{"compound": "TiN(111) capped by 1 ML O in the next-layer N positions, with one in three O bearing H", "system": "reaction O-H* + Ru(dmbd)(CO)3 → O-Ru(CO)3(dmbd·H)* (Ru(dmbd)(CO)3 = tricarbonyl(2,3-dimethylbutadiene)ruthenium), surface cell area 0.93 nm²", "method": "RPBE//r2SCAN+rVV10", "remark": "r2SCAN+rVV10 missed its lab check on barriers; crowded by its periodic images", "ΔE‡ (from the adsorbed state) [eV]": 2.49, "ΔE‡ relative to the separated reactants [eV]": 2.74}